Computed values

Q: What does r²SCAN give for TaW2Mo (space group F-43m)?
A: The plasma frequency is 6.92 eV, the rms band velocity at the Fermi level is 8.30 ×10⁵ m/s and the electrical resistivity times electron MFP is 9.30 ×10⁻¹⁶ Ω m².